{"formula": "clean α-Al2O3(0001) surface", "case": "surface Al atom (bonded to 3 O, and to S of the adsorbate; 0.6 Å above the adsorbate-free surface's top heavy atom) beside reacted H2S (split into SH (on Al) and H (on O)), coverage 0.73 per nm²", "xc": "r2SCAN on r2SCAN+rVV10 geometries", "remark": "other products may be lower", "ground-state QTAIM charge of Al [e]": 2.44, "Bader atomic charge q(Al) in the core-hole final state, hole charge counted [e]": 2.76}
{"formula": "F-covered AlN(0001) (3 F per 4 topmost Al)", "case": "surface Al atom (bonded to 3 N and F; 1.8 Å below the adsorbate-free surface's top heavy atom) beside reacted AlCl3 (split into AlCl2 (on Al and F) and Cl (on Al)), coverage 1.00 per nm²", "xc": "r2SCAN on r2SCAN+rVV10 geometries", "remark": "the slab has an unscreened polarization field; other products may be lower", "ground-state QTAIM charge of Al [e]": 2.42, "Bader atomic charge q(Al) in the core-hole final state, hole charge counted [e]": 2.68}